r²SCAN run on stannite CZGSe (I-42m) finished: calculated Eg = 0.09 eV [experiment: Cu2ZnGeSe4 (phase not stated): band gap = 1.6 eV (direct)]